Simulation summary

* near-interfacial V_O in an amorphous HfO$_{2}$/Al$_{2}$O$_{3}$ bilayer, both layers amorphous, 1.9 Å from interface 2 in a-Al$_{2}$O$_{3}$, coordinated by 3 Al and 1 Hf: HISS (remark: one site in one model; shallow levels aren't counted; a nearby site is lower; a lower state of another sort isn't counted; a lower structure may be missing) energetically favored charge state with the Fermi level at the top of the valence band of amorphous HfO$_{2}$ 2 e, stable charge q with the Fermi energy at the amorphous HfO$_{2}$ conduction-band edge 0.00 e
* H interstitial near the amorphous HfO$_{2}$/amorphous SiO$_{2}$ interface, d = 2.3 Å from interface 2 into a-SiO$_{2}$, bonding: 1 O (q = +1), 1 Si (q = -1): HISS (remark: one site in one model; shallow levels aren't counted; its depth differs with its charge) energetically favored charge state with the Fermi level at the top of the valence band of amorphous HfO$_{2}$ 1 e, stable charge q with the Fermi energy at the amorphous HfO$_{2}$ conduction-band edge -1 e